Crystal; Symmetry; System; Functional; Calculated minimum direct band gap [eV]
monoclinic InAlO₃; C2/m; (100) surface plane, thickness t = 12.6 Å; DFT (PBE); 2.638
monoclinic Li₃Ga₂AlO₆; C2/m; (100) surface plane, thickness t = 12.9 Å; DFT (PBE); 2.231